Simulation summary

near-interface oxygen vacancy in a-Al2O3/a-InGaZn4O7, 2.2 Å into the amorphous InGaZn4O7 from interface 1, at a site bonded to 4 Zn by TASK (remark: one site in one model; a metastable level in HSE06; the glass itself may hold the carrier; the same calculation in HSE06 missed its lab check) → transition level above valence band of amorphous InGaZn4O7 (+1/0) 0.60 eV
near-interface N_O in an a-HfO2/a-InGaZn4O7 stack, 6.7 Å into the amorphous InGaZn4O7 from interface 1 by DFT-r2SCAN (remark: one site in one model; a metastable level in HSE06; the glass itself may hold the carrier; includes a wider rearrangement of the stack; the same calculation in HSE06 missed its lab check) → transition level above valence band of amorphous InGaZn4O7 (+1/0) 0.70 eV